First-principles data

Crystal; Space group; Case; Method; Remark; Result
ZnNiF6; R-3, No. 148; T = 600 K; r2SCAN+U; -; "median heat-carrier MFP 10 nm; median phonon group velocity (heat-carrying modes) 3.2 km s⁻¹; median phonon lifetime (heat-carrying modes) 3.3 ps"
Sr2SnTe2S2; P2_1/m, No. 11; -; r2SCAN with spin–orbit coupling; The undoped crystal's own electrons and holes change the coefficient by 10 μV/K or more up to 10¹⁸ per cm³ at 600 K and up to 10¹⁹ at 900 K, and the second set's often at heavier doping and lower temperature too. Those values, of which some even have their sign reversed, hang on the gap, and on giving electrons and holes the same relaxation time. r2SCAN usually makes a gap too narrow. HSE06 gives these bands a gap of 0.87 eV; "undoped electrical conductivity over relaxation time along the best-conducting direction at room temperature 0.00012 ×10¹⁸ per Ω m s; undoped electrical conductivity over relaxation time along the best-conducting direction at 600 K 0.055 ×10¹⁸ per Ω m s; undoped electrical conductivity over relaxation time along the best-conducting direction at 900 K 0.57 ×10¹⁸ per Ω m s; σ2/τ (undoped, 300 K) 5.4e-05 ×10¹⁸ per Ω m s; σ2/τ (undoped, 600 K) 0.023 ×10¹⁸ per Ω m s; σ2/τ (undoped, 900 K) 0.22 ×10¹⁸ per Ω m s"